1. Hf3SiN, (110) film, about 10 Å thick (on the ordered crystal's own axes), with Ti for the outermost Hf: HSE06 hybrid DFT (remark: doubtful) work function 3.52 eV
2. Hf₂Ga₂Al(100) slab in Fdd2, 11.6 Å film: mBEEF work function 4.11 eV